Simulation summary

orthorhombic Na2O (sodium monoxide) (Pnma) | RPA@r²SCAN | E_f: -1.38 eV per atom [experiment: Na2O (Fm-3m): formation enthalpy = -415.9 kJ/mol (298 K)]